Simulation summary

Task: estimate the HISS result for the (11-20) surface of Cu6Al (R-3m) (5.2 Å film) (remark: doubtful).
Answer: work function 4.17 eV

Task: estimate the r2SCAN result for substitutional oxygen on the nitrogen site in La2NiN2 (I4/mmm, No. 139) (sublattice concentration 1/10).
Answer: energy of substitution -3.20 eV

Task: estimate the HISS result for the (010) facet of Zr3TaN2 (Cmcm, No. 63) (d_slab = 11.0 Å) (remark: doubtful: it includes the strain energy of another functional's geometry).
Answer: γ_surf 2.40 J m⁻²

Task: estimate the PBEsol result for substitutional selenium on the phosphorus site in BaPd2PSb (Fmmm, No. 69) (sublattice concentration 1/6).
Answer: energy of substitution -0.34 eV

Task: estimate the HSE12 result for the (110) facet of NbW2Mo (F-43m, No. 216) (d_slab = 11.2 Å) (remark: doubtful: it includes the strain energy of another functional's geometry).
Answer: γ_surf 3.47 J m⁻²

Task: estimate the r2SCANh result for BaGeO3 (P212121).
Answer: calculated energy gap 5.19 eV

Q: What does HSE06 give for substitutional silver on the magnesium site in MgCd2HgS4 (I-42m, No. 121) (sublattice concentration 1/4) (remark: doubtful: differences from other cells or methods may come from unequal k-meshes, smearings or other settings)?
A: The calculated largest E_g near the Fermi energy is 1.410 eV, the net spin magnetization integrated over the cell is 1 μ_B and the largest atomic spin magnetic moment is 0.159 μ_B.

Q: What does HSE06 give for C11b Cr2Al?
A: The density of states within about 0.4 eV of the Fermi energy is 0.470 states/eV per atom.